1. clean Ru(0001) surface, reaction Ru(tmm)(CO)3 → Ru(tmm)(CO)2* + CO* (Ru(tmm)(CO)3 = tricarbonyl(trimethylenemethane)ruthenium) at a full inhibitor layer of phenol (bound by phenol → C6H5O* + ½ H2; 2.5 per nm²), 1.57 nm² of surface per supercell: rev-vdW-DF2//r2SCAN+rVV10 (remark: not checked against measurements; the inhibitors move aside, over an unknown barrier; the top may be a constrained point on the way into the layer) apparent activation energy relative to the separated reactants 0.98 eV, shift of the transition-state energy by the inhibitor, inhibited less uninhibited surface, each at its best site 4.31 eV
2. bare TiN(100) slab, reaction [C6H5N]H* + LaCp3 → [C6H5N]La(C5H5)2* + CpH (LaCp3 = tris(cyclopentadienyl)lanthanum) at a full inhibitor layer of aniline (bound by aniline → C6H6N* + ½ H2; 4.5 per nm²), less one molecule per cell,, 1.78 nm² of surface per supercell: r2SCAN+rVV10 (remark: not checked against measurements; from a constrained structure, not a true saddle) apparent activation energy relative to the separated reactants 2.06 eV, activation barrier relative to the adsorbed state 3.02 eV
3. a-HfO2 (6.7 OH/nm²), reaction O-H* + HfCp(OMe)3 → O-Hf(C5H5)(OMe)2* + MeOH (HfCp(OMe)3 = (cyclopentadienyl)trimethoxohafnium) at a full inhibitor layer of butanethiol (bound by BuSH + OH* → C4H9S* + H2O; 3.3 per nm²), 1.19 nm² of surface per supercell: optB88-vdW//r2SCAN+rVV10 (remark: not checked against measurements; a surface atom is drawn up, over an unknown barrier; one patch of a glass that a learned potential made) ΔE, separated reactants → adsorbed products -0.17 eV, E(separated products) − E(separated reactants) 0.51 eV
4. bare W(110), MoF6 adsorbed on a full inhibitor layer of butanethiol (bound by BuSH → C4H9S* + ½ H2; 6.1 per nm²), 1.48 nm² cell: r2SCAN+rVV10 (remark: the adsorbed precursor is ionized, so this holds only at about one per cell) d_min(F_molecule–H_inhibitor) 2.35 Å, z-position of the precursor Mo relative to the top heavy atom of the undisturbed layer 2.2 Å, total Bader charge of the adsorbed molecule -0.78 e
5. bare Cu(111), reaction [C6H6N]* + HfCp2Me2 → Me* + [C6H6N]Hf(C5H5)2Me (HfCp2Me2 = bis(cyclopentadienyl)dimethylhafnium) at a full inhibitor layer of aniline (bound by aniline → C6H6N* + ½ H2; 5.4 per nm²), 1.48 nm² cell, gas at 10 Pa: transition-state theory on r2SCAN+rVV10 (remark: not checked against measurements; a higher saddle may lie on the way; a surface atom is drawn up, over an unknown barrier; an inhibitor lifts off the surface, over an unknown barrier; from a constrained structure, not a true saddle; includes a rearrangement of the surface; the top may be a constrained point on the way into the layer; with estimated vibrations) log10 of the net turnover frequency in s⁻¹ at 150 °C, neglecting competing reactions -22.8, log10 of the net turnover frequency in s⁻¹ at 250 °C, neglecting competing reactions -18.8, log10 of the net turnover frequency in s⁻¹ at 350 °C, neglecting competing reactions -16.1
6. a-SiO2 (4.1 OH/nm²), reaction O-[C3H9Si]* + Si(NCO)4 → O-Si(NCO)3* + [C3H9Si]NCO at a full inhibitor layer of (dimethylamino)trimethylsilane (bound by SiMe3(NMe2) + H* → SiC3H9* + C2H7N; 2.8 per nm²), less one molecule per cell,, cell footprint 1.45 nm², gas pressure set to 10 Pa: transition-state theory on optB88-vdW//r2SCAN+rVV10 (remark: not checked against measurements; one patch of a glass that a learned potential made; the slab has a lower form; with estimated vibrations) log k (base 10, k in s⁻¹) for the surface reaction from the adsorbed state at 250 °C -12.4